Within RPBE//rev-vdW-DF2, CH3CH2I* → CH3CHI* + H* on Ru(0001) with 1.3 2,3-dimethylbutadiene molecules per nm² preadsorbed (1.59 nm² cell, dmbd: 2,3-dimethylbutadiene) (remark: only an estimate, as no saddle converged; the clean surface's cell may differ in width; the clean surface's value is doubtful; further bonds break past the saddle; the top lies below the separated reactants or products) is found to have a change in apparent activation energy relative to the clean surface, both measured from the gas phase of 0.84 eV.

the elementary step CH3CH2OH* ⟶ CH2CH2OH* + H* on an Ir(111) surface precovered with hexafluoroacetylacetonate at 1.9 nm⁻² (1.61 nm² cell, hfac: hexafluoroacetylacetonate) was studied in r²SCAN+rVV10//rev-vdW-DF2 (remark: the same calculation in rev-vdW-DF2 missed its lab check on clean surfaces' barriers; the clean surface's cell may differ in width), where its change in apparent activation energy relative to the clean surface, both measured from the gas phase equals -0.35 eV.